Relaxed structures from a DFT study of the gas-phase reaction Hf(CH3)2Cp2 + HOSiH2OSiH2OH → Hf(OSiH2OSiH2OH)(CH3)2Cp + CpH; second reactant: a molecular model of a pair of neighbouring silanols, surface modeled: silica

They can include metastable forms and fragments. Learned potentials proposed many of the starting structures.

The products' complex (12 C, 22 H, 1 Hf, 3 O and 2 Si atoms, singlet), relaxed in ωB97X-D3(BJ):
40
pbc="F F F"
Hf 0.045 0.626 -1.332
C -2.128 0.978 -0.799
H -2.73 0.07 -0.618
H -2.23 1.629 0.089
H -2.605 1.527 -1.63
C 0.211 2.799 -1.83
H -0.536 3.17 -2.551
H 1.212 3.065 -2.213
H 0.067 3.365 -0.889
C 0.018 -0.626 4.036
H 0.615 -1.266 4.688
C 0.463 0.425 3.316
H 1.487 0.801 3.279
C -0.666 1.004 2.564
H -0.587 1.872 1.906
C -1.788 0.296 2.828
H -2.786 0.49 2.428
C -1.46 -0.798 3.811
H -2.028 -0.669 4.751
C -0.294 -1.452 -2.727
H -0.878 -2.264 -2.294
C 1.109 -1.274 -2.598
H 1.799 -1.939 -2.079
C 1.459 -0.081 -3.278
H 2.46 0.349 -3.341
C 0.277 0.479 -3.824
H 0.213 1.404 -4.393
C -0.808 -0.373 -3.485
H -1.855 -0.212 -3.74
O 1.546 0.754 -0.008
H -0.886 -0.658 1.033
Si 2.737 -0.195 0.51
H 3.39 0.354 1.723
H 3.753 -0.422 -0.551
O 2.123 -1.681 0.908
Si 0.64 -2.324 0.781
H 0.211 -2.903 2.072
H 0.622 -3.341 -0.292
O -0.474 -1.172 0.313
H -1.718 -1.806 3.438

An intermediate (12 C, 22 H, 1 Hf, 3 O and 2 Si atoms, singlet), relaxed in ωB97X-D3(BJ):
40
pbc="F F F"
Hf 1.124 0.263 0.96
C 1.624 -1.462 2.305
H 2.244 -1.086 3.138
H 2.25 -2.2 1.767
H 0.768 -2.004 2.741
C 3.223 1.003 1.169
H 3.894 0.212 0.784
H 3.405 1.903 0.553
H 3.541 1.233 2.2
C -3.015 -0.715 -1.856
H -3.542 -1.621 -1.547
C -1.826 -0.665 -2.501
H -1.223 -1.517 -2.825
C -1.465 0.769 -2.769
H -1.338 0.96 -3.85
C -2.627 1.528 -2.192
H -2.712 2.616 -2.202
C -3.516 0.659 -1.665
H -4.458 0.914 -1.174
C -1.058 1.486 1.12
H -1.837 1.249 0.394
C -0.051 2.471 0.958
H 0.092 3.105 0.081
C 0.754 2.471 2.126
H 1.619 3.106 2.307
C 0.237 1.492 3.012
H 0.652 1.226 3.985
C -0.876 0.881 2.392
H -1.469 0.064 2.802
O -0.614 -1.487 0.358
H -1.251 -1.05 -0.234
Si -0.095 -2.939 -0.297
H -1.258 -3.554 -0.981
H 0.39 -3.777 0.811
O 1.084 -2.66 -1.381
Si 1.815 -1.282 -1.939
H 3.277 -1.525 -1.919
H 1.349 -1.066 -3.333
O 1.391 -0.041 -1.002
H -0.502 1.04 -2.296
